Computed values

Compound  Symmetry  System  Functional  Remark  Result
Zn3BeTe4  P-43m  conduction electrons  HSE06 with spin–orbit coupling  -  peak thermoelectric power factor per relaxation time at 300 K for a thermopower magnitude of 100 μV/K or more 16 ×10¹⁰ W/(m K² s)
CdBeS2  P-4m2  conduction electrons  r²SCAN with spin–orbit coupling  -  peak thermoelectric power factor per relaxation time at 900 K for a thermopower magnitude of 100 μV/K or more 10 ×10¹⁰ W/(m K² s)
CdZnS2  I-42d  holes  HSE06 with spin–orbit coupling  -  maximum power factor divided by relaxation time at 300 K 15 ×10¹⁰ W/(m K² s); maximum power factor divided by relaxation time at 600 K 46 ×10¹⁰ W/(m K² s); maximum power factor divided by relaxation time at 900 K 79 ×10¹⁰ W/(m K² s)
Ba6Y2W3O18  R-3m  conduction electrons  r²SCAN with spin–orbit coupling  -  maximum power factor divided by relaxation time at 300 K 18 ×10¹⁰ W/(m K² s); maximum power factor divided by relaxation time at 600 K 21 ×10¹⁰ W/(m K² s); maximum power factor divided by relaxation time at 900 K 21 ×10¹⁰ W/(m K² s)
BaAl2GeS6  P1  electrons  HSE06 with spin–orbit coupling  -  maximum power factor divided by relaxation time at 300 K 18 ×10¹⁰ W/(m K² s); maximum power factor divided by relaxation time at 600 K 31 ×10¹⁰ W/(m K² s); maximum power factor divided by relaxation time at 900 K 39 ×10¹⁰ W/(m K² s)
Zn3BeSe4  I-42m  electrons  r²SCAN with spin–orbit coupling  -  peak thermoelectric power factor per relaxation time at 900 K for a thermopower magnitude of 100 μV/K or more 7.9 ×10¹⁰ W/(m K² s)
tantalum diantimonide (TaSb2)  C2/m  holes  HSE06 with spin–orbit coupling  -  maximum power factor divided by relaxation time at 300 K 2.8 ×10¹⁰ W/(m K² s); maximum power factor divided by relaxation time at 600 K 10 ×10¹⁰ W/(m K² s); maximum power factor divided by relaxation time at 900 K 18 ×10¹⁰ W/(m K² s)
Sb2TeS2  R3m  conduction electrons  r²SCAN with spin–orbit coupling  The undoped crystal's own electrons and holes change the coefficient by 10 μV/K or more up to 10¹⁸ per cm³ at 600 K and up to 10¹⁹ at 900 K, and the second set's often at heavier doping and lower temperature too. Those values, of which some even have their sign reversed, hang on the gap, and on giving electrons and holes the same relaxation time. r2SCAN usually makes a gap too narrow. HSE06 gives these bands a gap of 0.70 eV  maximum power factor divided by relaxation time at 300 K 7.2 ×10¹⁰ W/(m K² s); maximum power factor divided by relaxation time at 600 K 27 ×10¹⁰ W/(m K² s); maximum power factor divided by relaxation time at 900 K 49 ×10¹⁰ W/(m K² s)
BaMgZn2F8  P-1  holes  r²SCAN with spin–orbit coupling  -  maximum power factor divided by relaxation time at 300 K 18 ×10¹⁰ W/(m K² s); maximum power factor divided by relaxation time at 600 K 29 ×10¹⁰ W/(m K² s); maximum power factor divided by relaxation time at 900 K 31 ×10¹⁰ W/(m K² s)
Cu2HgSnTe2S2  C2  conduction electrons  HSE06 with spin–orbit coupling  -  peak thermoelectric power factor per relaxation time at 300 K for a thermopower magnitude of 100 μV/K or more 1.1 ×10¹⁰ W/(m K² s); peak thermoelectric power factor per relaxation time at 600 K for a thermopower magnitude of 100 μV/K or more 10 ×10¹⁰ W/(m K² s)
Ba2Ca3Bi4  P21/c  electrons  r²SCAN with spin–orbit coupling  The undoped crystal's own electrons and holes change the coefficient by 10 μV/K or more up to 10¹⁸ per cm³ at 300 K, up to 10²⁰ at 600 K and up to 10²⁰ at 900 K, and the second set's often at heavier doping and lower temperature too. Those values, of which some even have their sign reversed, hang on the gap, and on giving electrons and holes the same relaxation time. r2SCAN usually makes a gap too narrow. HSE06 gives these bands a gap of 0.31 eV  maximum power factor divided by relaxation time at 300 K 9.0 ×10¹⁰ W/(m K² s); maximum power factor divided by relaxation time at 600 K 16 ×10¹⁰ W/(m K² s); maximum power factor divided by relaxation time at 900 K 16 ×10¹⁰ W/(m K² s)
Sr2ZnWO6  Fm-3m  electrons  r²SCAN with spin–orbit coupling  -  maximum power factor divided by relaxation time at 300 K 27 ×10¹⁰ W/(m K² s); maximum power factor divided by relaxation time at 600 K 41 ×10¹⁰ W/(m K² s); maximum power factor divided by relaxation time at 900 K 41 ×10¹⁰ W/(m K² s)